DFT-r2SCAN predicts that BiGaO<sub>3</sub>(120) surface (space group Pnma) has an ionization energy of 5.91 eV.
r2SCAN+rVV10 gives the (10-10) surface of Sc2O2Te (space group P63/mmc) an ionization energy of 4.26 eV.